Computed values

a shorted capacitor of polar (Pca21) Hf0.5Zr0.5O2 (001) between W(001) electrodes, 8 cation planes thick, ordered alloy, bcc W strained to fit the film, abrupt single-domain model, polarization counted from cubic fluorite; PBEsol with a finer k-mesh on r2SCAN+rVV10 geometries (remark: the same calculation in r2SCAN+rVV10 missed its lab check; the electrode is strained by up to 5.2%; includes any change in the interface's bonding); change in the electron barrier on polarization switching (pointing away from the electrode minus toward it): -0.29 eV
wurtzite-phase Al0.67Sc0.33N(0001) layer between two molybdenum (110) contacts held at the same potential, 8 cation planes thick, ordered alloy with zigzag chains of the rarer cation, bcc Mo strained to fit the film, abrupt single-domain model, with Ru in place of the metal of the electrode's first plane at its top interface, at the bottom electrode; PBEsol on r2SCAN+rVV10 geometries (remark: the same calculation in r2SCAN+rVV10 missed its lab check; an electrode reconstructed; includes any change in the interface's bonding); change in the electron barrier on polarization switching (pointing away from the electrode minus toward it): -0.27 eV